First-principles data

| Compound | Space group | Case | Method | Volume [Å³ per atom] |
|---|---|---|---|---|
| AgAuAl₂O₄ | P6̄m2 | at 2.5 GPa | DFT-LDA | 10.6 |
| γ-titanium aluminide | P4/mmm | - | SCAN | 16.0 |